Calculated properties

Within BEEF-vdW on rescaled rev-vdW-DF2 geometries, Ta in place of one Si atom 4.5 Å below the Si-terminated hexagonal MoSi2(10-11) surface (remark: the same calculation in rev-vdW-DF2 missed its lab check on pure metals) is found to have a substitution energy (Ta taken from solid Ta, Si returned to solid Si) of 1.74 eV. Within RPBE on rescaled rev-vdW-DF2 geometries, a single N-for-W substitution in the uppermost atomic plane of W(100) (off-site relaxation of N) (remark: the same calculation in rev-vdW-DF2 missed its lab check on pure metals; metastable, as the impurity lies over 1 eV lower away from the site) is found to have a substitution energy (N taken from gaseous NH3 minus 3/2 H2, W returned to solid W) of 0.16 eV and a segregation energy (from the like site 4.6 Å deep, negative if this site is favored) of -3.13 eV.